Calculated properties

GGA-PBE run on hexagonal VReIr6 (P-6m2, no. 187) finished: density of states within about 0.2 eV of the Fermi level = 0.677 states/eV per atom
GGA-PBEsol run on PbSrTi2O6 (Fm-3m) finished: formation energy = -2.84 eV/atom
mBJ run on KBiO2 (R-3m) finished: mean electron effective mass = 0.45 m_e
DFT-LDA run on GaBCO, nanosheet, using the AlBCO cell parameters (remark: doubtful) finished: electron affinity = 5.31 eV
GGA-PBEsol run on tetragonal Ba2ZrSnO6 (P4/mmm, no. 123) (remark: doubtful: it includes the strain energy of another functional's geometry) finished: formation energy = -2.92 eV/atom
revTPSS run on rhombohedral BiFe2AlO6 (R3, no. 146) finished: net magnetic moment = 0.00 μB/atom
DFT-LDA run on InGe2SbS5, nanosheet, isotropic in-plane strain of +1.2% finished: mean electron effective mass = 0.23 m_e
PBE+D3(BJ) run on ReO3-type AlF3 finished: lowest optical phonon at the zone centre (negative if imaginary) = 217.7 cm⁻¹, mean electronic relative permittivity = 1.895, long-wavelength refractive index (mean over directions) = 1.376, birefringence (extraordinary less ordinary index) = 0.000; vs experiment: AlF3 (R-3c): refractive index = 1.376